Calculated properties

Crystal, Space group, Method, Result
FrKNaBi, "P3̄m1, trigonal", r2SCAN+rVV10, nearest neighbours (Na–Bi) 3.33 Å; nearest neighbours (K–Bi) 3.70 Å; nearest neighbours (Fr–K) 3.96 Å
Ag₂Al₅, "C2/m, monoclinic", r2SCAN, nearest neighbours (Ag–Al) 2.79 Å; nearest neighbours (Al–Al) 2.81 Å
Hf₃Ti₂Ir₃, "P6₃/mcm, hexagonal", r2SCAN, nearest neighbours (Ti–Ti) 2.62 Å; nearest neighbours (Ti–Ir) 2.72 Å; nearest neighbours (Hf–Ir) 2.76 Å
Cu₅Au₆Ge, "Cmmm, orthorhombic", r2SCAN, nearest neighbours (Cu–Au) 2.67 Å; nearest neighbours (Au–Ge) 2.74 Å
Sc₈SiTe₄Se₃, "R3̄m, rhombohedral", r2SCAN, nearest neighbours (Sc–Si) 2.63 Å; nearest neighbours (Sc–Se) 2.71 Å; nearest neighbours (Sc–Te) 2.96 Å
HgMn3I8, R-3m, r2SCAN+U+rVV10, nearest neighbours (Mn–I) 2.92 Å; nearest neighbours (Hg–I) 3.00 Å
BaAu2Si, I-42d, r2SCAN, nearest neighbours (Au–Si) 2.43 Å; nearest neighbours (Ba–Au) 3.38 Å
CaTaWO₆, "P4₂nm, tetragonal", r2SCAN+U, nearest neighbours (W–O) 1.91 Å; nearest neighbours (Ta–O) 1.94 Å; nearest neighbours (Ca–O) 2.22 Å
gallium, "P1̄, triclinic", r2SCAN, nearest neighbours (Ga–Ga) 2.69 Å
PbCr5S8, C2/m, r2SCAN, nearest neighbours (Cr–S) 2.35 Å; nearest neighbours (Pb–S) 2.96 Å
VSI, "P2₁/m, monoclinic", r2SCAN+rVV10, nearest neighbours (V–S) 2.39 Å; nearest neighbours (V–I) 2.76 Å
ScNi₄P₂, "P4₂/mnm, tetragonal", r2SCAN, nearest neighbours (Ni–P) 2.23 Å; nearest neighbours (Sc–P) 2.73 Å
NaTlCrO4, P21/m, r2SCAN, nearest neighbours (Cr–O) 1.63 Å; nearest neighbours (Na–O) 2.37 Å; nearest neighbours (Tl–O) 2.64 Å
Na₅PuO₆, "C2/m, monoclinic", r2SCAN+U, nearest neighbours (Pu–O) 1.98 Å; nearest neighbours (Na–O) 2.32 Å
SrCaGe₂O₆, "C2/c, monoclinic", r2SCAN, nearest neighbours (Ge–O) 1.70 Å; nearest neighbours (Ca–O) 2.27 Å; nearest neighbours (Sr–O) 2.40 Å
C₂₀H₂₂N₂O, "P1, triclinic", r2SCAN+rVV10, nearest neighbours (H–N) 1.02 Å; nearest neighbours (C–H) 1.08 Å; nearest neighbours (C–O) 1.25 Å; nearest neighbours (C–N) 1.34 Å; nearest neighbours (C–C) 1.37 Å